Q: What does DFT-PBEsol give for B2 RhY [Pm3̄m] (remark: doubtful)?
A: The electron-phonon coupling constant λ is 0.116.

Q: What does DFT-PBEsol give for cubic zirconium monoboride?
A: The electron-phonon coupling constant λ is 0.447 and the electrons' mean free path at 300 K is 7.659 nm.

Task: estimate the DFT-PBEsol result for beta-lithium aluminide [Fd3̄m] (+1% strain applied along the [110] axis).
Answer: electron-phonon coupling constant λ 0.270 and electrons' mean free path at 300 K 12.29 nm

Q: What does DFT-PBEsol give for rock-salt ZrC [Fm-3m]?
A: The electron-phonon coupling constant λ is 0.172 and the electrons' mean free path at 300 K is 22.19 nm.